{"compound": "MgCdBe2S4", "space_group": "P3m1", "method": "DFT-HSE06", "ΔE_f [eV atom⁻¹]": -1.02}
{"compound": "AgMnSnSe4", "space_group": "Imma", "method": "DFT-HSE06", "remark": "doubtful", "ΔE_f [eV atom⁻¹]": -0.47}
{"compound": "ZrPd2In", "space_group": "P4/mmm", "method": "MACE-MPA-0 (machine-learned potential)", "ΔE_f [eV atom⁻¹]": -0.61}
{"compound": "CaAuIn3", "space_group": "I4mm", "method": "SOGGA", "ΔE_f [eV atom⁻¹]": -0.40}
{"compound": "3R-NbS2", "method": "RPA@r2SCAN", "ΔE_f [eV atom⁻¹]": -1.23, "experiment": "NbS2 (phase not stated): formation enthalpy = -356 kJ/mol (298.15 K)"}
{"compound": "Zr3GeP", "space_group": "Cm", "system": "Cm-type order, 50% pairs of dissimilar atoms", "method": "DFT-PBEsol", "ΔE_f [eV atom⁻¹]": -0.93}
{"compound": "Cd4STe3", "space_group": "P3m1", "method": "PBEsol+D3(BJ)", "remark": "doubtful: it includes the strain energy of another functional's geometry", "ΔE_f [eV atom⁻¹]": -0.31}
{"compound": "CsSrSb", "space_group": "P63/mmc", "method": "DFT-HSE06", "ΔE_f [eV atom⁻¹]": -0.78}
{"compound": "YbRh3B2", "space_group": "P6/mmm", "method": "SG4", "ΔE_f [eV atom⁻¹]": -0.77}
{"compound": "SrRuO3", "space_group": "P63/mmc", "method": "DFT-PBEsol", "ΔE_f [eV atom⁻¹]": -1.90}
{"compound": "BaCa2Sn", "space_group": "Cmcm", "method": "DFT-HSE06", "ΔE_f [eV atom⁻¹]": -0.52}
{"compound": "Ga3Al3N4Sb2", "space_group": "P3m1", "method": "DFT (LDA)", "remark": "doubtful: it includes the strain energy of another functional's geometry", "ΔE_f [eV atom⁻¹]": -0.71}